Rb2KAu3Bi2 (R-3m) by HSE06 -> C<sub>13</sub> 11.24 GPa, C<sub>33</sub> 37.40 GPa, C<sub>44</sub> 6.71 GPa, polycrystalline Poisson's ratio ν (Hill average) 0.348, longitudinal wave speed c<sub>L</sub> in a polycrystal 1.790 km/s, polycrystalline shear wave velocity 0.864 km/s
In<sub>2</sub>Ga<sub>2</sub>AlN<sub>5</sub> (I-4m2) by PBEsol -> C<sub>13</sub> 136.0 GPa, C<sub>33</sub> 230.4 GPa, C<sub>44</sub> 112.0 GPa, polycrystalline Poisson's ratio ν (Hill average) 0.292, estimated Vickers hardness (empirical correlation) 12.15 GPa, longitudinal wave speed c<sub>L</sub> in a polycrystal 6.707 km/s
MgZrRuAu (P4mm) by PBEsol -> C<sub>13</sub> 109.8 GPa, C<sub>33</sub> 133.4 GPa, C<sub>44</sub> 56.16 GPa, free-carrier plasma energy averaged over all directions 4.755 eV, intraband plasma frequency ω<sub>p</sub> (E ∥ ab) 4.339 eV, free-carrier plasma energy in the c direction 5.494 eV
Ca2SbH (P4/nmm) by PBEsol -> C<sub>13</sub> 16.31 GPa, C<sub>33</sub> 119.3 GPa, C<sub>44</sub> 26.06 GPa, polycrystalline Poisson's ratio ν (Hill average) 0.202, longitudinal wave speed c<sub>L</sub> in a polycrystal 4.855 km/s, polycrystalline shear wave velocity 2.965 km/s
PdAuAgIn (I-4m2) by HISS -> C<sub>13</sub> 123.3 GPa, C<sub>33</sub> 138.4 GPa, C<sub>44</sub> 59.32 GPa, polycrystalline Poisson's ratio ν (Hill average) 0.404, longitudinal wave speed c<sub>L</sub> in a polycrystal 3.557 km/s, polycrystalline shear wave velocity 1.426 km/s
Sc2Se3 (R-3m) by rev-vdW-DF2 -> C<sub>13</sub> 12.70 GPa, C<sub>33</sub> 45.07 GPa, C<sub>44</sub> 10.55 GPa, polycrystalline Poisson's ratio ν (Hill average) 0.252
Ba<sub>3</sub>CaTe<sub>4</sub> (P4/mmm) by PBEsol -> C<sub>13</sub> 9.83 GPa, C<sub>33</sub> 81.49 GPa, C<sub>44</sub> 11.82 GPa, polycrystalline Poisson's ratio ν (Hill average) 0.264, longitudinal wave speed c<sub>L</sub> in a polycrystal 3.395 km/s, polycrystalline shear wave velocity 1.921 km/s
LuInW2O8 (P-3m1) by PBEsol -> C<sub>13</sub> 20.24 GPa, C<sub>33</sub> 38.75 GPa, C<sub>44</sub> 9.50 GPa, polycrystalline Poisson's ratio ν (Hill average) 0.330, longitudinal wave speed c<sub>L</sub> in a polycrystal 3.067 km/s, polycrystalline shear wave velocity 1.546 km/s
Sc<sub>3</sub>Ga<sub>2</sub>Al<sub>2</sub>N<sub>7</sub> (R-3m) by PBEsol -> C<sub>13</sub> 91.02 GPa, C<sub>33</sub> 509.8 GPa, C<sub>44</sub> 146.1 GPa, polycrystalline Poisson's ratio ν (Hill average) 0.217, longitudinal wave speed c<sub>L</sub> in a polycrystal 9.242 km/s, polycrystalline shear wave velocity 5.558 km/s
MgScTa (P3m1) by HSE06 -> C<sub>13</sub> 22.15 GPa, C<sub>33</sub> 192.5 GPa, C<sub>44</sub> 38.38 GPa, polycrystalline Poisson's ratio ν (Hill average) 0.284, longitudinal wave speed c<sub>L</sub> in a polycrystal 4.675 km/s, polycrystalline shear wave velocity 2.567 km/s
Mg<sub>2</sub>Hg<sub>3</sub>Zn<sub>3</sub>S<sub>8</sub> (P3m1) by PBEsol -> C<sub>13</sub> 46.13 GPa, C<sub>33</sub> 115.4 GPa, C<sub>44</sub> 16.61 GPa, polycrystalline Poisson's ratio ν (Hill average) 0.358, longitudinal wave speed c<sub>L</sub> in a polycrystal 4.201 km/s, polycrystalline shear wave velocity 1.974 km/s
AuAg<sub>2</sub>In (P4/mmm) by PBEsol -> C<sub>13</sub> 99.12 GPa, C<sub>33</sub> 136.0 GPa, C<sub>44</sub> 36.39 GPa, polycrystalline Poisson's ratio ν (Hill average) 0.396
SrSiN2 (I-42d) by PBEsol -> C<sub>13</sub> 106.9 GPa, C<sub>33</sub> 140.9 GPa, C<sub>44</sub> 92.90 GPa, polycrystalline Poisson's ratio ν (Hill average) 0.279, longitudinal wave speed c<sub>L</sub> in a polycrystal 7.179 km/s, polycrystalline shear wave velocity 3.973 km/s
NbPt<sub>3</sub> (P4/mmm) by HSE06 -> C<sub>13</sub> 187.1 GPa, C<sub>33</sub> 396.1 GPa, C<sub>44</sub> 104.7 GPa, polycrystalline Poisson's ratio ν (Hill average) 0.335, longitudinal wave speed c<sub>L</sub> in a polycrystal 4.580 km/s, polycrystalline shear wave velocity 2.282 km/s
Y<sub>2</sub>SbTe (R3m) by PBEsol -> C<sub>13</sub> 49.13 GPa, C<sub>33</sub> 115.9 GPa, C<sub>44</sub> 51.31 GPa, free-carrier plasma energy averaged over all directions 2.975 eV, intraband plasma frequency ω<sub>p</sub> (E ∥ ab) 3.363 eV, free-carrier plasma energy in the c direction 1.986 eV
LiBaOH (P4/nmm) by LDA -> C<sub>13</sub> 22.73 GPa, C<sub>33</sub> 130.0 GPa, C<sub>44</sub> 30.65 GPa, polycrystalline Poisson's ratio ν (Hill average) 0.246, longitudinal wave speed c<sub>L</sub> in a polycrystal 4.846 km/s, polycrystalline shear wave velocity 2.814 km/s
AgLiHgSiS<sub>4</sub> (I-4) by PBEsol -> C<sub>13</sub> 43.30 GPa, C<sub>33</sub> 65.95 GPa, C<sub>44</sub> 20.90 GPa, polycrystalline Poisson's ratio ν (Hill average) 0.345, longitudinal wave speed c<sub>L</sub> in a polycrystal 4.096 km/s, polycrystalline shear wave velocity 1.993 km/s
Mn<sub>3</sub>Pd<sub>2</sub> (P4/mmm) by PBEsol (remark: not the ground state; doubtful) -> C<sub>13</sub> 146.4 GPa, C<sub>33</sub> 192.4 GPa, C<sub>44</sub> 100.6 GPa, largest single-site spin moment (m<sub>max</sub>) 3.889 μB, polycrystalline Poisson's ratio ν (Hill average) 0.327, longitudinal wave speed c<sub>L</sub> in a polycrystal 4.943 km/s
InSi<sub>2</sub> (R-3m) by PBEsol -> C<sub>13</sub> 21.74 GPa, C<sub>33</sub> 112.6 GPa, C<sub>44</sub> 13.58 GPa, free-carrier plasma energy averaged over all directions 7.206 eV, intraband plasma frequency ω<sub>p</sub> (E ∥ ab) 5.911 eV, free-carrier plasma energy in the c direction 9.267 eV
Sr<sub>2</sub>Zn<sub>2</sub>Sb<sub>2</sub>O (P6<sub>3</sub>/mmc) by PBEsol -> C<sub>13</sub> 28.95 GPa, C<sub>33</sub> 79.75 GPa, C<sub>44</sub> 37.67 GPa, polycrystalline Poisson's ratio ν (Hill average) 0.248, longitudinal wave speed c<sub>L</sub> in a polycrystal 4.169 km/s, polycrystalline shear wave velocity 2.411 km/s
CdZn<sub>7</sub>S<sub>7</sub>Se (P3m1) by PBEsol -> C<sub>13</sub> 44.91 GPa, C<sub>33</sub> 139.6 GPa, C<sub>44</sub> 25.08 GPa, polycrystalline Poisson's ratio ν (Hill average) 0.319, longitudinal wave speed c<sub>L</sub> in a polycrystal 5.038 km/s, polycrystalline shear wave velocity 2.600 km/s
Ti4NbCo (P4/mmm) by HSE06 -> C<sub>13</sub> 109.1 GPa, C<sub>33</sub> 179.6 GPa, C<sub>44</sub> 71.00 GPa, largest single-site spin moment (m<sub>max</sub>) 1.680 μB, polycrystalline Poisson's ratio ν (Hill average) 0.314, longitudinal wave speed c<sub>L</sub> in a polycrystal 6.022 km/s
Pt<sub>2</sub>PdGa (P4/mmm) by HSE06 -> C<sub>13</sub> 183.2 GPa, C<sub>33</sub> 253.4 GPa, C<sub>44</sub> 71.86 GPa, polycrystalline Poisson's ratio ν (Hill average) 0.371, longitudinal wave speed c<sub>L</sub> in a polycrystal 4.220 km/s, polycrystalline shear wave velocity 1.913 km/s
MgY<sub>2</sub>SnO<sub>6</sub> (R-3) by PBEsol -> C<sub>13</sub> 51.23 GPa, C<sub>33</sub> 140.6 GPa, C<sub>44</sub> 59.04 GPa, polycrystalline Poisson's ratio ν (Hill average) 0.259, longitudinal wave speed c<sub>L</sub> in a polycrystal 5.934 km/s, polycrystalline shear wave velocity 3.382 km/s